According to r²SCAN+rVV10, the ligand transfer O* + BF3 → O-BF2* + F*, which hands F to a top Mg atom (originally bonded to 5 O) on bare MgO(100) surface (1.41 nm² surface cell) (remark: the saddle may be that of another motion) has a QTAIM charge of the reacting Mg atom in the transition state of 1.76 e, a QTAIM charge of the reacting O atom in the transition state of -1.72 e, a QTAIM charge of the reacting B atom in the transition state of 2.46 e and a QTAIM charge of the reacting F atom in the transition state of -0.92 e.